Simulation summary

With DFT-PBE, we obtain for monoclinic magnesium zinc oxide (MgZnO2) [Cm] (+1.5% uniaxial strain along [010]) a longest O bond length in the first coordination shell of 2.020 Å and a mean ε_trans of -0.528 %. With DFT (LDA), we obtain for orthorhombic sodium strontium tantalum oxide (NaSrTa2O6) [Cmmm] a longest O bond length in the first coordination shell of 1.993 Å. Calculations on orthorhombic GeSi2O6 [C222] (+1% uniaxial strain along [001]) with DFT-PBEsol yield a longest O bond length in the first coordination shell of 1.734 Å and a mean ε_trans of -0.431 %. With DFT-r2SCAN, we obtain for monoclinic magnesium cadmium zinc oxide (Mg2CdZn5O8) [Cm] (+1% biaxial strain in the (001) plane) a longest O bond length in the first coordination shell of 2.204 Å and a lattice strain perpendicular to the (001) planes of -1.181 %. Calculations on monoclinic tantalum vanadium oxide (TaVO5) [P2/m] (at 10 GPa) with DFT-r2SCAN yield a longest O bond length in the first coordination shell of 2.054 Å and a ΔV/V of -7.956 %. With DFT-PBE, we obtain for orthorhombic tantalum oxide (Ta2O5) [Pmmn] (-2.25% uniaxial strain along [010]) a longest O bond length in the first coordination shell of 2.176 Å and a mean ε_trans of 0.783 %. With DFT-PBEsol, we obtain for monoclinic chromium platinum oxide (CrPtO2) [C2/m] (-2% biaxial strain in the (010) plane) a longest O bond length in the first coordination shell of 1.972 Å and a lattice strain perpendicular to the (010) planes of 2.170 %. With DFT-PBE, we obtain for monoclinic SnGeSi2O8 [Pm] (-2% biaxial strain in the (010) plane) a longest O bond length in the first coordination shell of 2.060 Å and a lattice strain perpendicular to the (010) planes of 1.356 %. With DFT-PBE, we obtain for GeSiO4 [Fmmm] (at 6 GPa) a longest O bond length in the first coordination shell of 1.729 Å and a ΔV/V of -5.012 %. Calculations on CaPbTi2O6 [Pmm2] (-0.75% uniaxial strain along [010]) with DFT-PBEsol yield a longest O bond length in the first coordination shell of 1.993 Å and a mean ε_trans of 0.524 %. Calculations on orthorhombic MgZnGeO4 [Imma] (+2% uniaxial strain along [100]) with DFT-PBEsol yield a longest O bond length in the first coordination shell of 2.138 Å and a mean ε_trans of -0.560 %. Calculations on orthorhombic barium strontium titanium oxide (Ba2SrTi3O9) [Cmmm] with DFT-r2SCAN yield a longest O bond length in the first coordination shell of 2.006 Å. Calculations on orthorhombic magnesium aluminum oxide (MgAl2O4) [Imma] (+2.4% biaxial strain in the (010) plane) with DFT-PBE yield a longest O bond length in the first coordination shell of 2.111 Å and a lattice strain perpendicular to the (010) planes of -1.175 %. With DFT-PBE, we obtain for monoclinic titanium vanadium niobium oxide (TiV2NbO8) [C2/m] (+1.6% biaxial strain in the (010) plane) a longest O bond length in the first coordination shell of 2.056 Å and a lattice strain perpendicular to the (010) planes of -0.920 %. Calculations on monoclinic SiGe3O8 [C2] (-2% uniaxial strain along [010]) with DFT-r2SCAN yield a longest O bond length in the first coordination shell of 1.750 Å and a mean ε_trans of 0.388 %. Calculations on orthorhombic lanthanum aluminum oxide (LaAlO3) [Imma] (+3.6% biaxial strain in the (001) plane) with DFT-r2SCAN yield a longest O bond length in the first coordination shell of 1.972 Å and a lattice strain perpendicular to the (001) planes of -1.698 %. Calculations on monoclinic tantalum niobium oxide (TaNb3O8) [C2/m] (at 5 GPa) with DFT-PBEsol yield a longest O bond length in the first coordination shell of 2.058 Å and a ΔV/V of -1.840 %. Calculations on monoclinic magnesium zinc oxide (Mg3Zn5O8) [Pm] (+2% uniaxial strain along [001]) with DFT-r2SCAN yield a longest O bond length in the first coordination shell of 1.997 Å and a mean ε_trans of -0.714 %. Calculations on monoclinic gallium aluminum oxide (Ga3AlO6) [Cm] (+1% biaxial strain in the (100) plane) with DFT-PBE yield a longest O bond length in the first coordination shell of 2.116 Å and a lattice strain perpendicular to the (100) planes of -1.126 %. With PBE+D3(BJ), we obtain for W2O3Se3 [Cmm2] (at 0.5 GPa) a longest O bond length in the first coordination shell of 1.893 Å and a ΔV/V of -3.926 %. Calculations on Ti2N2O [Cmc21] (+0.5% uniaxial strain along [100]) with DFT-PBEsol yield a longest O bond length in the first coordination shell of 1.812 Å and a mean ε_trans of -0.218 %. Calculations on theta-Al2O3 [C2/m] (-1% biaxial strain in the (001) plane) with DFT-PBEsol yield a longest O bond length in the first coordination shell of 1.984 Å and a lattice strain perpendicular to the (001) planes of 0.587 %. With DFT-PBEsol, we obtain for monoclinic copper indium aluminum oxide (Cu2InAlO4) [C2/m] (+1% biaxial strain in the (010) plane) a longest O bond length in the first coordination shell of 2.202 Å and a lattice strain perpendicular to the (010) planes of -0.828 %. Calculations on beta-LiGaO2 (-0.5% uniaxial strain along [010]) with DFT-PBEsol yield a longest O bond length in the first coordination shell of 1.982 Å and a mean ε_trans of 0.148 %. Calculations on orthorhombic strontium calcium titanium oxide (SrCaTi2O6) [Cmcm] (+1% biaxial strain in the (001) plane) with DFT-PBE yield a longest O bond length in the first coordination shell of 2.004 Å and a lattice strain perpendicular to the (001) planes of -0.708 %. Calculations on orthorhombic titanium hafnium oxide (TiHfO4) [Cmmm] (-0.8% biaxial strain in the (001) plane) with DFT-PBEsol yield a longest O bond length in the first coordination shell of 2.073 Å and a lattice strain perpendicular to the (001) planes of 0.548 %. With DFT-r2SCAN, we obtain for triclinic tantalum niobium tungsten oxide (TaNb2WO8) [P-1] (-1% uniaxial strain along [010]) a longest O bond length in the first coordination shell of 2.102 Å and a mean ε_trans of 0.267 %. With DFT-PBEsol, we obtain for monoclinic zirconium titanium oxide (ZrTi3O8) [Cm] (+3% uniaxial strain along [100]) a longest O bond length in the first coordination shell of 2.188 Å and a mean ε_trans of -1.061 %. Calculations on orthorhombic lithium palladium oxide (Li2PdO2) [Immm] (+3% biaxial strain in the (100) plane) with DFT-PBE yield a longest O bond length in the first coordination shell of 2.068 Å and a lattice strain perpendicular to the (100) planes of -1.463 %. Calculations on orthorhombic titanium niobium vanadium oxide (Ti2NbVO8) [Cmm2] with DFT-PBE yield a longest O bond length in the first coordination shell of 2.047 Å. Calculations on monoclinic tantalum niobium oxide (TaNbO5) [P2_1/m] (-1.2% uniaxial strain along [010]) with DFT-PBE yield a longest O bond length in the first coordination shell of 2.159 Å and a mean ε_trans of 0.253 %. With DFT-PBEsol, we obtain for monoclinic HfO2 (at 9 GPa) a longest O bond length in the first coordination shell of 2.172 Å and a ΔV/V of -5.029 %.